compound; space group; functional; electric field gradient Vzz at Co [×10²¹ V/m²]; Co quadrupolar asymmetry parameter ηQ; size of the Co NMR quadrupolar coupling CQ [MHz]; maximum cobalt nuclear quadrupole resonance (NQR) frequency [MHz]
Co2Pd9Pt; P4/mmm; r²SCAN; -1.56; 0.00; 15.8; 3.40